Crystal	Space group	System	Functional	Volume per atom [Å³/atom]
MgZrO3	R32	-	PET-OMAD-S (machine-learned potential)	12.3
TiTa₂Ru₃	#123	-	DFT-r2SCAN	15.3
Ti₂IrRh₃Sn₂	#21	-	DFT-PBEsol	15.3
Fe₂AlSi	#123	(100) biaxial strain, ε = -2.4%	DFT (LDA)	10.2